First-principles data

Mo at the Σ9 (221)[1-10] symmetric tilt grain boundary in fcc Cu, 1.3 solute atoms per nm² / PBEsol (remark: the same calculation in r2SCAN missed its lab check) / lowest segregation energy E$_{seg}$,min with respect to the most stable solute site in bulk Cu (negative if bound) -0.20 eV